Computed values

Compound & Symmetry & Case & Method & Work function [eV] & experiment \\
\hline
(01$\bar{1}$8) Co$_4$MnTi$_3$ surface & R$\bar{3}$m & - & r2SCAN & 4.44 & - \\
(001) B$_3$Cr$_5$ surface & I4/mcm & spin-restricted & r2SCAN & 4.75 & B3Cr5 (I4/mcm): work function 2.74 eV (298 K) \\